Computed values

r²SCAN gives YGaAl in C2/m an interband ε2 (3 eV) of 18 and an interband ε2 (5 eV) of 7.7.
r²SCAN predicts that NiHg in Pm-3m has an interband ε2 (0.5 eV) of 25, an interband ε2 (0.75 eV) of 20, an interband ε2 (1 eV) of 20, an interband ε2 (1.25 eV) of 15, an interband ε2 (1.5 eV) of 15 and an interband ε2 (2 eV) of 8.6.
r²SCAN gives Zn11AlSn in C2/m an interband ε2 (0.5 eV) of 235, an interband ε2 (0.75 eV) of 165, an interband ε2 (1 eV) of 128, an interband ε2 (1.25 eV) of 89, an interband ε2 (1.5 eV) of 55 and an interband ε2 (2 eV) of 26.
r²SCAN predicts that Sc5In2Si2 in Cmce has an interband ε2 (0.5 eV) of 71, an interband ε2 (0.75 eV) of 40, an interband ε2 (1 eV) of 27, an interband ε2 (1.25 eV) of 22, an interband ε2 (1.5 eV) of 19 and an interband ε2 (2 eV) of 16.
r²SCAN predicts that LaPtZn in Pnma has an interband ε2 (3 eV) of 11 and an interband ε2 (5 eV) of 7.5.
r²SCAN gives NiZr6N4 in Cmcm an interband ε2 (3 eV) of 8.4 and an interband ε2 (5 eV) of 7.2.
r²SCAN gives Zr4SiC2S in P-6m2 an interband ε2 (0.5 eV) of 41, an interband ε2 (0.75 eV) of 31, an interband ε2 (1 eV) of 29, an interband ε2 (1.25 eV) of 27, an interband ε2 (1.5 eV) of 26 and an interband ε2 (2 eV) of 15.
r²SCAN predicts that ZrCu2 in I4/mmm has an interband ε2 (3 eV) of 11 and an interband ε2 (5 eV) of 13.
r²SCAN gives Hf2Nb2Au in I4/mmm an interband ε2 (3 eV) of 14 and an interband ε2 (5 eV) of 10.
r²SCAN gives Zr2MoIr in P4/mmm an interband ε2 (3 eV) of 21 and an interband ε2 (5 eV) of 12.
r²SCAN gives Zr5RuSb2 in I4/mcm an interband ε2 (0.5 eV) of 77, an interband ε2 (0.75 eV) of 43, an interband ε2 (1 eV) of 39, an interband ε2 (1.25 eV) of 25, an interband ε2 (1.5 eV) of 20 and an interband ε2 (2 eV) of 15.
r²SCAN predicts that Rh4Ir4Pt in I4/mmm has an interband ε2 (3 eV) of 16 and an interband ε2 (5 eV) of 4.1.